Within DFT (PBE), VTa4N5 (P-6m2, no. 187) (+1.6% biaxial strain in the (0001) plane, other dimensions held) is found to have a mean density of states in a window of roughly ±0.2 eV centred on EF of 0.075 states/eV per atom.
Within PBE+D3(BJ), Cd2AgAu (Fm-3m, no. 225) is found to have a mean density of states in a window of roughly ±0.2 eV centred on EF of 0.246 states/eV per atom and an average Fermi velocity of 14.62 10⁵ m/s.